First-principles data

According to PBEsol ΔSCF on r2SCAN+rVV10 geometries, a surface Mo atom (bonded to 10 Mo, and to C of the adsorbate; level with the adsorbate-free surface's top heavy atom) beside intact adsorbed Ru(EtCp)2 on bare Mo(110) (coverage 0.89 per nm²) (remark: its lab check passed, but had no case like this; partly dissociated, with a bond stretched by over 18%) has a BE(Mo 3d5/2) relative to the Fermi edge with single-line experimental calibration of 227.69 eV and a molybdenum 3d5/2 core-electron binding energy shift (ΔCEBE) from the same level in the substrate of -0.20 eV.